We ran DFT (LDA) on CO6Sn2 [C222] and found that its formation energy is -1.21 eV per atom.
We ran PW91 on Mg3S2Se [P3m1] and found that its formation energy is -1.40 eV per atom.
We ran WC on MoVTe4 [P-6m2] (remark: doubtful: it includes the strain energy of another functional's geometry) and found that its formation energy is -0.25 eV per atom.
When iridium nickel silicide (IrNi3Si8) [Cmmm] is calculated with DFT-PBE, the formation energy is -0.38 eV per atom.
We ran DFT (LDA) on NbMoS2Se2 [P3m1] (remark: doubtful: it includes the strain energy of another functional's geometry) and found that its formation energy is -0.98 eV per atom.
When ordered ScI1.5Br1.5 [R3] is calculated with DFT (LDA), the formation energy is -1.88 eV per atom.
We ran DFT (r2SCAN) on Al4As2NP [R3m] and found that its formation energy is -0.60 eV per atom.
When a sheet of yttrium(III) chloride (YCl3) is calculated with WC (remark: doubtful: it includes the strain energy of another functional's geometry), the formation energy is -2.36 eV per atom.
When YInAlN3 [Imm2] is calculated with DFT (LDA) (remark: doubtful: it includes the strain energy of another functional's geometry), the formation energy is -1.27 eV per atom.
When barium rubidium iron arsenide (BaRbFe4As4) [Cmmm] is calculated with DFT-PBE, the formation energy is -0.40 eV per atom.
When magnesium copper oxide (MgCuO2) [P-6m2] is calculated with DFT-PBEsol, the formation energy is -1.59 eV per atom.
When NaCl-type tin monophosphide is calculated with DFT (r2SCAN) (remark: doubtful: it includes the strain energy of another functional's geometry), the formation energy is -0.01 eV per atom.